| Compound | Space group | Case | Functional | Result |
|---|---|---|---|---|
| NaNi$_2$O$_4$ | C2/m, monoclinic | u: 7.9, double counting: following, kelvin: 600 | PBEsol+DMFT at 600 K with U = 7.9 eV | relative DMFT spectral weight of the magnetic ions at the poorer gap edge (taken as 0 for no gap or a gap set by a wide band) 0.0 % |
| RbCoCl$_3$ | Pm-3m, cubic | - | r2SCAN+U+rVV10 | volume per atom 23.4 Å^3/atom |